Simulation summary

rhombohedral Mn2Fe2Co (space group R3m) by GGA-PBEsol -> elastic constant C33 637.3 GPa, elastic constant C44 150.4 GPa, Poisson's ratio ν_H in the Hill approximation 0.271, longitudinal wave speed c_L in a polycrystal 7.594 km/s, transverse elastic wave velocity in the polycrystal 4.257 km/s, Debye temperature Θ_D from the average sound velocity 653.5 K
rhombohedral Sc4RuZnGa2 (space group R-3m) by GGA-PBEsol -> elastic constant C33 215.2 GPa, elastic constant C44 39.57 GPa, Poisson's ratio ν_H in the Hill approximation 0.298, longitudinal wave speed c_L in a polycrystal 5.372 km/s, transverse elastic wave velocity in the polycrystal 2.882 km/s, Debye temperature Θ_D from the average sound velocity 369.6 K
tetragonal Rb2MgSnTe4 (space group I-42m) by r²SCAN -> elastic constant C33 48.57 GPa, elastic constant C44 9.51 GPa, Poisson's ratio ν_H in the Hill approximation 0.246, longitudinal wave speed c_L in a polycrystal 2.624 km/s, transverse elastic wave velocity in the polycrystal 1.522 km/s, Debye temperature Θ_D from the average sound velocity 150.8 K
Rb2KAs (space group P63/mmc) by GGA-PBEsol -> elastic constant C33 26.56 GPa, elastic constant C44 5.47 GPa, Poisson's ratio ν_H in the Hill approximation 0.284, longitudinal wave speed c_L in a polycrystal 2.700 km/s, transverse elastic wave velocity in the polycrystal 1.484 km/s, Debye temperature Θ_D from the average sound velocity 144.4 K
Cu2ZrF8 (space group I422) by GGA-PBEsol -> elastic constant C33 180.0 GPa, elastic constant C44 35.37 GPa, largest local spin magnetic moment μ_spin 0.720 Bohr magnetons, Poisson's ratio ν_H in the Hill approximation 0.274
Pd2ZrSi2 (space group I4/mmm) by GGA-PBEsol -> elastic constant C33 280.9 GPa, elastic constant C44 65.98 GPa, Poisson's ratio ν_H in the Hill approximation 0.347, longitudinal wave speed c_L in a polycrystal 5.763 km/s, transverse elastic wave velocity in the polycrystal 2.786 km/s, Debye temperature Θ_D from the average sound velocity 373.6 K
tetragonal Sr2MgZn (space group P4/mmm) by GGA-PBEsol -> elastic constant C33 29.78 GPa, elastic constant C44 22.41 GPa, Poisson's ratio ν_H in the Hill approximation 0.246
CdSb2 (space group P-3m1) by GGA-PBEsol -> elastic constant C33 66.53 GPa, elastic constant C44 28.61 GPa, Poisson's ratio ν_H in the Hill approximation 0.324, longitudinal wave speed c_L in a polycrystal 3.278 km/s, transverse elastic wave velocity in the polycrystal 1.674 km/s, Debye temperature Θ_D from the average sound velocity 185.9 K
rhombohedral La8SbAs4S3 (space group R-3m) by GGA-PBEsol -> elastic constant C33 108.5 GPa, elastic constant C44 61.37 GPa, formation energy referenced to the R-3m phases of La8As5S3 and La8Sb5S3 13.38 meV/atom, Poisson's ratio ν_H in the Hill approximation 0.261, longitudinal wave speed c_L in a polycrystal 4.624 km/s, transverse elastic wave velocity in the polycrystal 2.629 km/s
tetragonal Ba2CaCu2ZnO6 (space group P4/mmm) by GGA-PBEsol -> elastic constant C33 121.6 GPa, elastic constant C44 14.46 GPa, Poisson's ratio ν_H in the Hill approximation 0.330, longitudinal wave speed c_L in a polycrystal 4.924 km/s, transverse elastic wave velocity in the polycrystal 2.483 km/s, Debye temperature Θ_D from the average sound velocity 335.2 K
tetragonal HfZrCN (space group I-4m2) by GGA-PBEsol -> elastic constant C33 573.4 GPa, elastic constant C44 172.5 GPa, Poisson's ratio ν_H in the Hill approximation 0.203, longitudinal wave speed c_L in a polycrystal 7.139 km/s, transverse elastic wave velocity in the polycrystal 4.360 km/s, Debye temperature Θ_D from the average sound velocity 625.5 K
tetragonal YZr3Cu2 (space group P4mm) by GGA-PBEsol -> elastic constant C33 138.3 GPa, elastic constant C44 55.52 GPa, Poisson's ratio ν_H in the Hill approximation 0.311, longitudinal wave speed c_L in a polycrystal 4.740 km/s, transverse elastic wave velocity in the polycrystal 2.483 km/s, Debye temperature Θ_D from the average sound velocity 306.0 K
ScMo2Al4 (space group I4/mmm) by GGA-PBEsol -> elastic constant C33 313.4 GPa, elastic constant C44 78.45 GPa, Poisson's ratio ν_H in the Hill approximation 0.239, longitudinal wave speed c_L in a polycrystal 7.269 km/s, transverse elastic wave velocity in the polycrystal 4.258 km/s, Debye temperature Θ_D from the average sound velocity 554.4 K
trigonal HfNb7Al2C6 (space group P3m1) by GGA-PBEsol -> elastic constant C33 363.8 GPa, elastic constant C44 171.3 GPa, Poisson's ratio ν_H in the Hill approximation 0.214
rhombohedral In5N4P (space group R3m) by GGA-PBEsol -> elastic constant C33 208.0 GPa, elastic constant C44 32.62 GPa, Poisson's ratio ν_H in the Hill approximation 0.342, empirically predicted hardness H_V 5.996 GPa, longitudinal wave speed c_L in a polycrystal 5.090 km/s, transverse elastic wave velocity in the polycrystal 2.492 km/s
tetragonal RuAl5 (space group I4/mcm) by HSE -> elastic constant C33 278.6 GPa, elastic constant C44 18.96 GPa, Poisson's ratio ν_H in the Hill approximation 0.361
tetragonal Sc3Ru2Ga (space group P4/mmm) by GGA-PBEsol -> elastic constant C33 169.3 GPa, elastic constant C44 61.37 GPa, Poisson's ratio ν_H in the Hill approximation 0.290, longitudinal wave speed c_L in a polycrystal 5.544 km/s, transverse elastic wave velocity in the polycrystal 3.015 km/s, Debye temperature Θ_D from the average sound velocity 391.5 K
tetragonal Ga2PAs (space group P4/mmm) by r²SCAN -> elastic constant C33 161.3 GPa, elastic constant C44 21.90 GPa, Poisson's ratio ν_H in the Hill approximation 0.347, longitudinal wave speed c_L in a polycrystal 4.759 km/s, transverse elastic wave velocity in the polycrystal 2.306 km/s, Debye temperature Θ_D from the average sound velocity 295.2 K
tetragonal IrNiCu4 (space group P4/mmm) by GGA-PBEsol -> elastic constant C33 219.6 GPa, elastic constant C44 118.2 GPa, Poisson's ratio ν_H in the Hill approximation 0.346, longitudinal wave speed c_L in a polycrystal 5.014 km/s, transverse elastic wave velocity in the polycrystal 2.432 km/s, Debye temperature Θ_D from the average sound velocity 358.2 K
tetragonal Rb2K2OBr2 (space group I4/mmm) by GGA-PBEsol -> elastic constant C33 31.06 GPa, elastic constant C44 4.71 GPa, Poisson's ratio ν_H in the Hill approximation 0.280, longitudinal wave speed c_L in a polycrystal 2.971 km/s, transverse elastic wave velocity in the polycrystal 1.642 km/s, Debye temperature Θ_D from the average sound velocity 170.8 K
Mg4PdAu2 (space group R-3m) by GGA-PBEsol -> elastic constant C33 125.3 GPa, elastic constant C44 35.29 GPa, Poisson's ratio ν_H in the Hill approximation 0.306, longitudinal wave speed c_L in a polycrystal 4.023 km/s, transverse elastic wave velocity in the polycrystal 2.127 km/s, Debye temperature Θ_D from the average sound velocity 268.2 K
Sr4CaBi2O2 (space group P4/mmm) by r²SCAN -> elastic constant C33 93.46 GPa, elastic constant C44 29.45 GPa, formation energy referenced to the P4/mmm phases of Sr5Bi2O2 and Ca5Bi2O2 -13.85 meV/atom, Poisson's ratio ν_H in the Hill approximation 0.245, longitudinal wave speed c_L in a polycrystal 3.943 km/s, transverse elastic wave velocity in the polycrystal 2.292 km/s
Cs3Rb2AuBi2 (space group R-3m) by GGA-PBEsol -> elastic constant C33 33.11 GPa, elastic constant C44 3.48 GPa, Poisson's ratio ν_H in the Hill approximation 0.306, longitudinal wave speed c_L in a polycrystal 1.974 km/s, transverse elastic wave velocity in the polycrystal 1.044 km/s, Debye temperature Θ_D from the average sound velocity 98.73 K
Sc3Ru2Ni (space group P4/mmm) by r²SCAN -> elastic constant C33 245.9 GPa, elastic constant C44 49.47 GPa, Poisson's ratio ν_H in the Hill approximation 0.300, longitudinal wave speed c_L in a polycrystal 5.708 km/s, transverse elastic wave velocity in the polycrystal 3.051 km/s, Debye temperature Θ_D from the average sound velocity 402.2 K
hexagonal TiVInC (space group P63mc) by GGA-PBEsol -> elastic constant C33 263.1 GPa, elastic constant C44 105.0 GPa, Poisson's ratio ν_H in the Hill approximation 0.227, longitudinal wave speed c_L in a polycrystal 6.278 km/s, transverse elastic wave velocity in the polycrystal 3.733 km/s, Debye temperature Θ_D from the average sound velocity 513.1 K
tetragonal MoRh3Al2 (space group P4/mmm) by GGA-PBEsol -> elastic constant C33 353.2 GPa, elastic constant C44 159.5 GPa, Poisson's ratio ν_H in the Hill approximation 0.263, longitudinal wave speed c_L in a polycrystal 6.682 km/s, transverse elastic wave velocity in the polycrystal 3.790 km/s, Debye temperature Θ_D from the average sound velocity 527.0 K
MgYPt2Si2 (space group P-3m1) by GGA-PBEsol -> elastic constant C33 149.7 GPa, elastic constant C44 47.11 GPa, Poisson's ratio ν_H in the Hill approximation 0.312, longitudinal wave speed c_L in a polycrystal 4.819 km/s, transverse elastic wave velocity in the polycrystal 2.517 km/s, Debye temperature Θ_D from the average sound velocity 325.3 K
Ba2Au6ZnGa (space group R-3m) by GGA-PBEsol -> elastic constant C33 90.01 GPa, elastic constant C44 16.98 GPa, Poisson's ratio ν_H in the Hill approximation 0.379, longitudinal wave speed c_L in a polycrystal 2.998 km/s, transverse elastic wave velocity in the polycrystal 1.322 km/s, Debye temperature Θ_D from the average sound velocity 154.8 K
trigonal Ti4V2C3N3 (space group P3m1) by HSE -> elastic constant C33 580.2 GPa, elastic constant C44 224.7 GPa, Poisson's ratio ν_H in the Hill approximation 0.213
tetragonal ScZr2Zn5 (space group I4/mmm) by GGA-PBEsol -> elastic constant C33 127.6 GPa, elastic constant C44 74.14 GPa, Poisson's ratio ν_H in the Hill approximation 0.320, longitudinal wave speed c_L in a polycrystal 4.801 km/s, transverse elastic wave velocity in the polycrystal 2.470 km/s, Debye temperature Θ_D from the average sound velocity 322.8 K
rhombohedral La8As5S3 (space group R-3m) by HSE -> elastic constant C33 116.3 GPa, elastic constant C44 61.85 GPa, Poisson's ratio ν_H in the Hill approximation 0.244, longitudinal wave speed c_L in a polycrystal 4.818 km/s, transverse elastic wave velocity in the polycrystal 2.803 km/s, Debye temperature Θ_D from the average sound velocity 305.3 K
trigonal AlGa3S4F4 (space group P3m1) by rVV10 -> elastic constant C33 40.94 GPa, elastic constant C44 11.51 GPa, largest normal-mode wavenumber at the simulation cell's Brillouin-zone center 775.1 cm⁻¹, formation energy referenced to the P3m1 phases of GaSF and AlSF 0.852 meV/atom, Poisson's ratio ν_H in the Hill approximation 0.280